First-principles data

| crystal | symmetry | case | functional | remark | electromigration wind-force coefficient K, Z*_wind × ρ, with j parallel to the jump vector (negative = force in the direction of electron flow) [μΩ·cm] |
|---|---|---|---|---|---|
| Zr4Al3 | P6/mmm | jump of one host Zr atom into a neighboring Zr vacancy, 2.58 Å jump with fractional vector 0, 0, 0.48, from the 2e Zr site to an equivalent one | PBEsol + a wind-force scattering model | the same calculation in r2SCAN missed its lab check; the scattering model may not suit this case; not relaxed in its magnetic state; its sign is often wrong in transition metals | 334 |